Formula  Symmetry  Theory  Atomic volume [Å³/atom]
Na2ThAs2  P-3m1  r2SCAN+rVV10  26.1
SrAuSi  P213  r2SCAN  24.4